amorphous-phase InGaZnO4, O atom (bonded to 2 In, 1 Ga and 1 Zn; 3.26 Å from the defect) at an O vacancy (charge +2; the missing O was bonded to 1 In, 1 Ga and 1 Zn; nearest metals Zn at 2.3 Å, In at 2.6 Å, Ga at 2.7 Å, Zn at 3.2 Å and In at 3.4 Å)
functional: HSE06 on r²SCAN geometries
remark: such values missed their lab check; a learned potential made the glass
nuclear quadrupole coupling constant C_Q of ¹⁷O: -1.43 MHz